La₆SiP₂S₃ in C2/m, neutral antisite silicon on the phosphorus sublattice (Si_{P}), 36-atom cell
functional: DFT (LDA)
near-Fermi-level density of states (DOS, window half-width ≈ 0.4 eV): 0.302 states/eV per atom

Zr3Ge2 in P4/mbm
functional: OFR2
near-Fermi-level density of states (DOS, window half-width ≈ 0.4 eV): 0.717 states/eV per atom